Task: estimate the r2SCAN+rVV10 result for Zn adatom on free-standing monolayer 2H-WSe2.
Answer: most stable charge with Fermi level in mid gap 0.00 e